## 4H-SiC (P63mc), Mo on Si's site, 4H polytype, quasi-cubic (k) Si site, charge +1, 1 unpaired electron, no free-carrier scattering, averaged over directions
HSE06 (partly with r2SCAN force constants) + T-matrix and Boltzmann transport results
remark: the same calculation in r2SCAN missed its lab check on dopants that give free carriers; the defect's scattering is probably a little low; leaves out scattering by the defect's spin or reorientation; rough, as its electronic state depends on the k-points; the force constants are rough
κ_L at 300 K with 1 × 10¹⁷ defects/cm³: 466 W/(m K)
κ_L at 300 K with 1 × 10¹⁸ defects/cm³: 431 W/(m K)
lattice thermal conductivity κ_l (300 K, 1e19 defects/cm³): 320 W/(m K)
300 K lattice thermal conductivity at a defect density of 1E20 cm-3: 165 W/(m K)

## monoclinic Ga₂O₃, C_O, threefold (two tetrahedral Ga neighbors) O site, charge -1, 1 unpaired electron, no free-carrier scattering, 1e20 defects/cm³, axes b < c < a
HSE06 (partly with r2SCAN force constants) + T-matrix and Boltzmann transport results
remark: the same calculation in r2SCAN missed its lab check on dopants that give free carriers; the defect's scattering is probably a little low; leaves out scattering by the defect's spin or reorientation
a-axis phonon thermal conductivity at 300 K: 11.7 W/(m K)
phonon thermal conductivity in the b direction at 300 K: 18.6 W/(m K)
lattice contribution to the thermal conductivity normal to both the a and b axes at 300 K: 15.7 W/(m K)